Calculated properties

(1 0 0) PbCaH$_{4}$ surface (space group Pmn2$_{1}$, No. 31), slab thickness = 9.0 Å / r2SCAN meta-GGA / computed smallest direct gap: 1.489 eV
Ti2NP (space group R-3m), (11-20) surface, 4.8 Å film / DFT-LDA / work function: 4.48 eV
(11-20) Ga$_{2}$Al$_{2}$C$_{3}$ surface (space group R-3m, No. 166), slab thickness = 5.0 Å / GGA-PBE / mean distance to the nearest neighbour: 1.963 Å / distance between the film's outermost nuclei: 3.612 Å / shortest distance between two atoms: 1.918 Å
alpha-Ta5Si3 (space group I4/mcm), Ge substituting for Si (9-fold site), 8.33% Ge / GGA-PBE / lattice constant a: 6.571 Å / lattice constant c: 11.95 Å / mean distance from the doped site to its 9 nearest neighbours: 2.631 Å / change in volume per atom: 0.413 %
Ga$_{4}$AlPN$_{4}$ (space group Imm2, No. 44) / r2SCAN meta-GGA (remark: doubtful: it includes the strain energy of another functional's geometry) / energy of mixing from Ga4AlP5 and Ga4AlN5 in the Imm2 structure: 186.9 meV/atom
Sc$_{3}$GaIn$_{2}$N$_{6}$ (space group Pm, No. 6) / PET-OMat-S (machine-learned potential) / volume: 11.8 Å³ per atom
(1 1 0) LiPS$_{3}$ surface (space group C2/m, No. 12), slab thickness = 5.6 Å / GGA-PBE / computed band gap: 2.09 eV
HfSnS$_{2}$Te$_{2}$ (space group P3m1, No. 156), -0.5% biaxial strain in the (0001) plane / rev-vdW-DF2 / density of states within about 0.4 eV of the Fermi level: 0.342 states/eV per atom
CoIr (space group C2/m, No. 12) / MACE-MPA-0 (machine-learned potential) / volume: 12.8 Å³ per atom
ordered Cd$_{0.5}$Zn$_{0.5}$O, film, in (11-20) orientation,, around 8 Å in thickness, indices relative to the ordered structure's axes / HSE06@PBE / computed band gap: 2.11 eV
WSSe (space group P-3m1, No. 164) / MACE-MPA-0 (machine-learned potential) (remark: doubtful: it includes the strain energy of another functional's geometry) / energy of formation: -0.65 eV per atom
ZnHgS2 (space group Cm) / GGA-PBE / computed band gap: 0.57 eV
cubic TiH$_{2}$, C$_{\mathrm{i}}^{0}$, 48-site supercell, μ_Ti at the Ti-rich limit / WC (remark: doubtful: it includes the strain energy of another functional's geometry) / defect formation energy: 1.71 eV
Hf$_{3}$VO$_{8}$ (space group C2/m, No. 12) / PW91 / net moment: 0.08 μB per atom
CdHgGa$_{2}$Al$_{2}$Te$_{8}$ (space group C2, No. 5) / DFT-LDA / hole mass (harmonic mean over directions): 0.216 m_e
NbSiC$_{2}$ (space group P6$_{3}$mc, No. 186), P$_{\mathrm{C}}$ (next to 1 Nb and 3 Si), sublattice concentration 1/16 / GGA-PBE / density of states within about 0.4 eV of the Fermi level: 0.392 states/eV per atom